Calculated properties

According to HSE06 on r²SCAN geometries, an O atom (bonded to 2 Ga and 2 Zn; 3.91 Å from the defect) at an O vacancy holding one H (charge -1; as H on metal; the missing O was bonded to 1 Ga and 2 Zn; nearest metals Zn at 1.3 Å, Zn at 2.0 Å, Ga at 2.7 Å, Ga at 3.2 Å and Ga at 3.4 Å) in amorphous Ga-Zn-O with Ga:Zn = 1:2 (remark: such values missed their lab check; a learned potential made the glass; metals trap two of the electrons, and in HSE06 such forms are almost never as stable as charge +1) has a ¹⁷O quadrupolar coupling constant C_Q of -2.78 MHz. According to r2SCAN, an O atom (bonded to 3 Ga; 3.15 Å from the defect) at an O vacancy holding one H (charge -1; as H on metal; the missing O was bonded to 1 In and 2 Ga; nearest metals Ga at 1.4 Å, Ga at 1.6 Å, In at 2.4 Å, Ga at 2.8 Å and Ga at 3.4 Å) in amorphous In-Ga-O with In:Ga = 1:5 (remark: such values missed their lab check; a learned potential made the glass; metals trap two of the electrons, and in HSE06 such forms are almost never as stable as charge +1) has a ¹⁷O quadrupolar coupling constant C_Q of 4.45 MHz and a quadrupole asymmetry parameter η of 0.11. At the HSE06 on r²SCAN geometries level, an O atom (bonded to 2 Ga and 1 Zn; 3.94 Å from the defect) at an O vacancy with one H 2.6 Å away (charge -1; as H on metal; the missing O was bonded to 3 Ga; the metals nearest to the vacant site are Ga at 1.4 Å, Ga at 1.6 Å, Ga at 2.2 Å, Ga at 3.4 Å and Zn at 3.4 Å) in amorphous Ga-Zn-O with Ga:Zn = 2:1 (remark: such values missed their lab check; a learned potential made the glass; metals trap two of the electrons; the sign means little, as η is near 1) shows a ¹⁷O quadrupolar coupling constant C_Q of 4.17 MHz. At the HSE06 on r²SCAN geometries level, an O atom (bonded to 3 In and 1 Ga; 2.84 Å from the defect) at an O vacancy (charge +2; the missing O was bonded to 2 In, 1 Ga and 1 Zn; nearest metals In at 2.1 Å, Ga at 2.2 Å, In at 2.3 Å, Zn at 2.6 Å and In at 3.2 Å) in In-Ga-Zn oxide (amorphous, 2:3:1 metal atomic ratio) (remark: such values missed their lab check; a learned potential made the glass) shows a ¹⁷O quadrupolar coupling constant C_Q of 2.73 MHz. According to r2SCAN, an O atom (bonded to 3 In; 3.53 Å from the defect) at an O vacancy (charge 0; the missing O was bonded to 4 In; nearest metals In at 1.6 Å, In at 1.9 Å, In at 2.0 Å, In at 2.7 Å and In at 3.6 Å) in amorphous In-Ga-Zn oxide (In:Ga:Zn = 4:1:1) (remark: such values missed their lab check; a learned potential made the glass) has a ¹⁷O quadrupolar coupling constant C_Q of 3.60 MHz and a quadrupole asymmetry parameter η of 0.61. At the r2SCAN level, an O atom (bonded to 1 Ga and 3 Zn; 2.76 Å from the defect) at interstitial H (charge -1; as a hydroxyl; nearest metals Zn at 2.3 Å, Zn at 2.3 Å, Ga at 2.4 Å, Zn at 2.4 Å and Zn at 2.6 Å) in amorphous Ga-Zn oxide (Ga:Zn = 1:5) (remark: such values missed their lab check; a learned potential made the glass; it may ionize in a larger cell; metals trap two of the electrons, and in HSE06 such forms are almost never as stable as charge +1) shows a ¹⁷O quadrupolar coupling constant C_Q of -2.15 MHz and a quadrupole asymmetry parameter η of 0.74. At the r2SCAN level, an O atom (bonded to 3 Ga; 2.59 Å from the defect) at an O vacancy with one H 3.4 Å away (charge +1; as H on metal; the missing O was bonded to 1 In and 3 Ga; the metals nearest to the vacant site are Ga at 1.8 Å, Ga at 2.0 Å, Ga at 2.2 Å, In at 2.7 Å and Ga at 3.3 Å) in amorphous In-Ga-O with In:Ga = 1:2 (remark: such values missed their lab check; a learned potential made the glass; the sign means little, as η is near 1) shows a ¹⁷O quadrupolar coupling constant C_Q of -4.31 MHz and a quadrupole asymmetry parameter η of 0.93. At the HSE06 on r²SCAN geometries level, an O atom (bonded to 3 In and 1 Zn; 2.82 Å from the defect) at interstitial H (charge +1; as a hydroxyl; nearest metals Zn at 2.3 Å, Zn at 2.4 Å, In at 2.5 Å, Zn at 2.5 Å and Zn at 2.6 Å) in amorphous In-Zn oxide (In:Zn = 1:2) (remark: such values missed their lab check; a learned potential made the glass) shows a ¹⁷O quadrupolar coupling constant C_Q of -2.09 MHz. According to r2SCAN, an O atom (bonded to 2 In and 1 Ga; 3.54 Å from the defect) at interstitial H (charge +1; as a hydroxyl; nearest metals Ga at 2.5 Å, In at 2.6 Å, In at 2.8 Å, In at 3.1 Å and In at 3.3 Å) in In-Ga-Zn oxide (amorphous, 3:2:1 metal atomic ratio) (remark: such values missed their lab check; a learned potential made the glass) has a ¹⁷O quadrupolar coupling constant C_Q of 4.54 MHz and a quadrupole asymmetry parameter η of 0.31. According to r2SCAN, an O atom (bonded to 3 In and 1 Zn at 1.98 to 2.30 Å) (the lower in coupling of 2 such) in amorphous In-Zn-O with In:Zn = 2:1 (defect-free quenched configuration #6) (remark: such values missed their lab check; a learned potential made the glass) has a ¹⁷O quadrupolar coupling constant C_Q of 1.58 MHz and a quadrupole asymmetry parameter η of 0.73. According to HSE06 on r²SCAN geometries, an O atom (bonded to 2 Ga and 1 Zn; 2.43 Å from the defect) at an O vacancy with one H 2.2 Å away (charge -1; as H on metal; the missing O was bonded to 2 Ga and 1 Zn; the metals nearest to the vacant site are Ga at 1.4 Å, Ga at 1.6 Å, Zn at 2.4 Å, Ga at 2.7 Å and Zn at 3.1 Å) in amorphous Ga-Zn-O with Ga:Zn = 5:1 (remark: such values missed their lab check; a learned potential made the glass; metals trap two of the electrons) has a ¹⁷O quadrupolar coupling constant C_Q of 5.93 MHz. At the LAK on r²SCAN geometries level, an O atom (neighbours Ga at 1.92 Å (which has 4 O), Ga at 2.02 Å (4 O), In at 2.32 Å (6 O), In at 2.41 Å (7 O); 2.63 Å from the defect) at an O vacancy with one H 4.4 Å away (charge +1; as H on metal; the missing O was bonded to 1 In and 2 Ga; the metals nearest to the vacant site are Ga at 2.1 Å, Ga at 2.5 Å, In at 2.7 Å, In at 3.1 Å and Ga at 3.2 Å) in amorphous In-Ga-O with In:Ga = 2:1 (remark: such values missed their lab check; a learned potential made the glass; the sign means little, as η is near 1) shows a ¹⁷O quadrupolar coupling constant C_Q of 2.69 MHz and a quadrupole asymmetry parameter η of 0.81.